{"formula": "Cs2Ca2H2ClF3", "sg": "Fmmm", "xc": "DFT-r2SCAN", "remark": "doubtful: the cell and its end members may not have kept one structure", "excess enthalpy over a mechanical mixture of P4/mmm CsCaHF2 and P4/mmm CsCaHCl2 [meV per atom]": 37.94}
{"formula": "Mg4La4Bi3SbO2", "sg": "Amm2", "xc": "DFT-r2SCAN", "density [g cm⁻³]": 7.013, "⟨dNN⟩ [Å]": 2.625, "lattice parameter a [Å]": 6.440, "b-axis length [Å]": 6.440, "c-axis length [Å]": 16.37, "Sb–neighbour distance averaged over the 9 closest atoms [Å]": 3.195}
{"formula": "Cu3VS2Te2", "sg": "Cmm2", "xc": "DFT-r2SCAN", "calculated energy gap [eV]": 0.69}
{"formula": "ordered MoVS1.5Se2.5", "sg": "Pm", "case": "point defect Bi_{V} (site 2 of 2), on 1 of 4 sublattice sites", "xc": "rVV10", "average DOS within approximately ±0.4 eV of the Fermi level [states/eV per atom]": 0.542, "spin polarisation of the electronic states near the Fermi level [%]": 6.98, "maximum atom-resolved spin moment [μ_B]": 0.729}
{"formula": "ordered In0.5Ga0.5As", "sg": "Cmmm", "xc": "DFT-HSE06", "enthalpy of formation [eV atom⁻¹]": -0.33}
{"formula": "Ti3Ni4Si4", "sg": "C2/m", "case": "neutral point defect V_{Si} (9-fold site), cell size N_atoms = 33", "xc": "DFT-HSE06", "calculated HOMO-LUMO energy gap ΔEHL [eV]": 0.000}
{"formula": "Sc4Ir3Ni", "sg": "I4/mmm", "case": "point defect Ru_{Ir} (site 1 of 2), on 1 of 12 sublattice sites", "xc": "DFT-r2SCAN", "lattice parameter a [Å]": 4.483, "c-axis length [Å]": 13.00, "⟨dNN⟩ (dopant site, 8-fold coordination) [Å]": 2.750, "volume change per atom [%]": -0.199}
{"formula": "NaNiO2", "sg": "Pmmn", "case": "(100) surface, 8.4 Å film", "xc": "MS-B86bl", "E_vac − EF [eV]": 3.92}
{"formula": "HfZrS2Se2", "case": "F substituting for S (next to 2 Hf and 1 Zr) in a sheet, 1 in 12", "xc": "DFT-PBEsol", "remark": "doubtful", "E_vac − EF [eV]": 5.07}
{"formula": "Au2GeO3", "sg": "Cc", "xc": "evGW0@PBEsol", "optical absorption threshold at 10 per micron [eV]": 3.748, "optical reflectance for 589 nm light [%]": 16.64, "n at 589 nm": 2.377, "extinction coefficient at 589 nm": 0.040, "n at 193 nm": 1.945, "extinction coefficient at 193 nm": 1.201}
{"formula": "Ti2SnO6", "sg": "P-31m", "xc": "PBE0", "calculated maximum bandgap in the neighbourhood of the Fermi energy [eV]": 4.225, "calculated HOMO-LUMO energy gap ΔEHL [eV]": 4.225}
{"formula": "MoRh3Al2", "sg": "P4/mmm", "xc": "DFT-PBEsol", "remark": "without LO-TO splitting", "highest Γ-point phonon frequency [1/cm]": 387}
{"formula": "(010)-oriented BaGaSnSb3 surface", "sg": "P21/m", "case": "9.0 Å thick film", "xc": "TASK", "remark": "doubtful: the gap is so narrow that the bands may be crossed or inverted", "calculated energy gap [eV]": 0.09}
{"formula": "LaNiCuAl2", "sg": "P4/nmm", "xc": "DFT-HSE06", "remark": "doubtful: it includes the strain energy of another functional's geometry", "enthalpy of formation [eV atom⁻¹]": -0.48}
{"formula": "Pb2CdSeTe2", "sg": "P3m1", "case": "neutral point defect O_{i}, pure-element reservoirs, 24-atom supercell", "xc": "DFT-PBEsol", "E_f [eV]": -0.83}
{"formula": "Ti3Ga5", "sg": "Pmmm", "case": "point defect Ta_{Ti} (next to 8 Ga and 4 Ti), on 1 of 12 sublattice sites", "xc": "DFT-PBEsol", "average DOS within approximately ±0.4 eV of the Fermi level [states/eV per atom]": 0.485}